Formula & Space group & Case & Theory & Remark & Result & experimental value \\
\hline
Ga1 La3 & Pm-3m & - & PBEsol & - & DOS within ~0.2 eV of E$_F$ 1.347 states/eV per atom; Fermi-surface average of v$_F$ 3.123 10⁵ m/s & - \\
Ni2 Sb2 Sr1 & P-4m2 & - & LDA & doubtful & DOS within ~0.2 eV of E$_F$ 0.441 states/eV per atom & - \\
Ag2 Ni1 Sn1 & P4/nmm & (110) in-plane biaxial strain of +1% & vdW-DF2 & - & DOS within ~0.2 eV of E$_F$ 0.461 states/eV per atom & - \\
Hf1 Nb1 S6 Zr1 & P3m1 & - & PBE+D3(BJ) & - & DOS within ~0.2 eV of E$_F$ 0.298 states/eV per atom & - \\
B2 CoFe & Pm-3m & - & LDA & - & DOS within ~0.2 eV of E$_F$ 0.646 states/eV per atom; Fermi-surface average of v$_F$ 3.700 10⁵ m/s; spin polarisation near the Fermi level -53.14 %; highest spin magnetic moment among all atomic sites 2.875 μB & ordered moment 2.9 μB (for Fe, ordered alloy, neutron diffraction and magnetometer) \\
MnP-type PtSi & - & (001) biaxial strain, ε$_∥$ = +2%, ε$_⊥$ = 0 & WC & - & DOS within ~0.2 eV of E$_F$ 0.238 states/eV per atom & - \\
N1 P1 Sn2 & R-3m & - & PBE & - & DOS within ~0.2 eV of E$_F$ 0.370 states/eV per atom; Fermi-surface average of v$_F$ 8.479 10⁵ m/s & - \\
As2 Ca3 Hg3 P1 & P-6 & - & LDA & - & DOS within ~0.2 eV of E$_F$ 0.379 states/eV per atom & - \\
Co1 Pd1 Pt2 Si4 & Pm & - & PBEsol & - & DOS within ~0.2 eV of E$_F$ 0.275 states/eV per atom & - \\
Ca1 Cu1 O3 Sr1 & Imm2 & - & PBE & - & DOS within ~0.2 eV of E$_F$ 0.112 states/eV per atom & - \\
Br4 Cu1 Ni1 & - & ultrathin sheet & vdW-DF-cx & - & DOS within ~0.2 eV of E$_F$ 0.808 states/eV per atom; spin polarisation near the Fermi level -32.20 %; highest spin magnetic moment among all atomic sites 1.329 μB & - \\
Ga1 Sb1 Se2 Te1 & Cm & - & LDA & - & DOS within ~0.2 eV of E$_F$ 0.192 states/eV per atom & - \\